HSE06 hybrid DFT run on near-interface V_Si for SiO₂ on polar-face 4H-SiC (model 4), 6.4 Å from the SiO₂/4H-SiC(000-1) interface (C face, interface 2), on the SiC side, site bonded to 4 C (remark: one site in one model; the defect moves or rebonds away from this site) finished: net spin magnetic moment in charge state +2 = 0.00 Bohr magnetons, minimum C–C distance across the vacancy (q = +2) = 1.52 Å
optB88-vdW//rev-vdW-DF2 run on the reaction HMe-amd* → Me-amd* + H* on Al-terminated Ni2Al3(10-11), HMe-amd: N,N'-dimethylacetamidine, Me-amd: N,N'-dimethylacetamidinate (remark: not checked against measurements) finished: ΔE_rxn (species adsorbed separately) = -0.60 eV
r²SCAN-D4/SMD//B3LYP-D4 with no outer waters run on aqueous conversion of [Ni(C5H7O2)2(H2O)2] (octahedral, triplet, ligand bound by 4 carbonyl O) to [Ni(C5H7O2)2(H2O)] (square pyramidal, triplet, ligand bound by 4 carbonyl O), balanced by liquid water; ligand, in any protonation state: acetylacetonate (remark: not checked against measurements) finished: standard Gibbs energy change (ΔG°, 25 °C) = 17.0 kJ mol⁻¹
r²SCAN+rVV10 run on bare Mo(110), band of the symmetric stretch of H bonded to Mo and Si (mixed with the antisymmetric stretch of H bonded to Mo and Si; one mode per cell) at the reacting site after the step SiH2Cl* → SiH2* + Cl* (earlier: SiH2Cl2 dissociates at its bond to Cl), 1.1 nm² cell (remark: the product may have lower forms) finished: contribution of the assigned motion to the band = 67 %